stannite Cu2HgSnSe4 (space group I-42m), +1% biaxial strain in the (001) plane / DFT-r2SCAN / strain normal to the (001) plane: -1.351 %
tetragonal ordered Hf0.5Zr0.5O2 (space group P-4m2, no. 115), -1.2% biaxial strain in the (001) plane / DFT-PBEsol / strain normal to the (001) plane: 0.548 %
tetragonal CrMn3Mo4 (space group P4/mmm, no. 123), +3% biaxial strain in the (001) plane / DFT-r2SCAN (remark: doubtful) / strain normal to the (001) plane: -3.356 %
tetragonal NiPdSn2 (space group P4mm, no. 99), +4.5% biaxial strain in the (001) plane / DFT-r2SCAN / strain normal to the (001) plane: -2.107 %
tetragonal AgAuS4SiZn (space group I-4, no. 82), -1% biaxial strain in the (001) plane / DFT-HSE06 / strain normal to the (001) plane: 1.177 %
UAuSb2 (space group P4/nmm), +3% biaxial strain in the (001) plane / DFT-PBEsol / strain normal to the (001) plane: -2.904 %
tetragonal MnSb2Sr (space group P4/nmm, no. 129), -0.75% biaxial strain in the (001) plane / DFT-r2SCAN / strain normal to the (001) plane: 0.475 %
tetragonal BiLaS (space group P4/nmm, no. 129), -0.8% biaxial strain in the (001) plane / DFT-r2SCAN / strain normal to the (001) plane: 0.292 %
tetragonal CoNi2Pd (space group P4/mmm, no. 123), +1% biaxial strain in the (001) plane / DFT-PBEsol / strain normal to the (001) plane: -1.305 %
plattnerite (lead dioxide), +2% biaxial strain in the (001) plane / DFT-r2SCAN / strain normal to the (001) plane: -1.619 %
tetragonal beryllium oxide (BeO) (space group P4_2/mnm, no. 136), +1% biaxial strain in the (001) plane / DFT-PBEsol / strain normal to the (001) plane: -0.476 %
Ag2AlGaSe4 (space group I-4), +0.8% biaxial strain in the (001) plane / DFT-r2SCAN / strain normal to the (001) plane: -1.229 %
tetragonal FeNiPt6 (space group P4/mmm, no. 123), +3% biaxial strain in the (001) plane / DFT-PBEsol / strain normal to the (001) plane: -3.744 %
tetragonal Cu2Sn2Y (space group P4/nmm, no. 129), +1% biaxial strain in the (001) plane / DFT-r2SCAN / strain normal to the (001) plane: -1.027 %
CaLaSe2 (space group P4/mmm), +0.75% biaxial strain in the (001) plane / DFT-r2SCAN / strain normal to the (001) plane: -0.197 %
tetragonal ordered PbSe0.5S0.5 (space group P4/mmm, no. 123), -1.5% biaxial strain in the (001) plane / DFT-r2SCAN / strain normal to the (001) plane: 0.366 %